First-principles data

Calculations on a film of HfZrO4(001) (P-1) on W(100) (Im-3m) with r2SCAN+rVV10 (remark: an idealized interface; this method failed its lab check) yield an inverse interface capacitance with frozen ions of -2.2 m²/F and an added equivalent oxide thickness with frozen ions of -0.8 Å.

Calculations on a film of ZrO2(110) (Fm-3m) on W(110) (Im-3m) with r2SCAN+rVV10 (remark: an idealized interface; this method failed its lab check) yield an inverse interface capacitance with frozen ions of -1.7 m²/F and an added equivalent oxide thickness with frozen ions of -0.6 Å.

With r2SCAN+rVV10, we obtain for a film of LaOCl(001) (P4/nmm) on WSi2(101) (I4/mmm) (remark: an idealized interface; this method failed its lab check) an inverse interface capacitance with frozen ions of 6.6 m²/F and an added equivalent oxide thickness with frozen ions of 2.3 Å.

Calculations on P4/nmm LaOBr(001) on monolayer MoSe2 with r2SCAN+rVV10 (remark: an idealized interface; this method failed its lab check) yield an inverse interface capacitance with frozen ions of 12.6 m²/F and an added equivalent oxide thickness with frozen ions of 4.4 Å.

With r2SCAN+rVV10, we obtain for epitaxial BaTiO3 on Ge(001), with 4 added O atoms (remark: an idealized interface; not checked against measurements) an inverse interface capacitance with frozen ions of 9.9 m²/F and an added equivalent oxide thickness with frozen ions of 3.4 Å.

Calculations on Pmc21 AlGaN2(100) on P42/mnm MoO2(101) with r2SCAN+rVV10 (remark: an idealized interface; this method failed its lab check) yield an inverse interface capacitance with frozen ions of 0.4 m²/F and an added equivalent oxide thickness with frozen ions of 0.2 Å.

With r2SCAN+rVV10, we obtain for a film of HfO2(110) (Fm-3m) (distorted by relaxation) on IrO2(100) (P42/mnm) (remark: an idealized interface; this method failed its lab check) an inverse interface capacitance with frozen ions of 2.4 m²/F and an added equivalent oxide thickness with frozen ions of 0.8 Å.

With r2SCAN+rVV10, we obtain for a film of Si3N4(10-10) (P31c) on Nb(110) (Im-3m) (remark: an idealized interface; this method failed its lab check) an inverse interface capacitance with frozen ions of -1.3 m²/F and an added equivalent oxide thickness with frozen ions of -0.4 Å.